With r2SCAN, we obtain for K2NiF4-type distrontium titanate (shear strain of +0.75% between the [001] and [110] directions) an average distance from each atom to its closest neighbor of 2.113 Å, a smallest first-neighbour distance of titanium of 1.947 Å and a largest Ti–ligand distance in the first coordination shell of 1.991 Å.
With HSE06, we obtain for LiAgAl₂S₄ in I4̄ (constrained to the LiAgAl₂Se₄ lattice) an average distance from each atom to its closest neighbor of 2.420 Å and an average distance from the S site to its 4 nearest neighbors of 2.516 Å.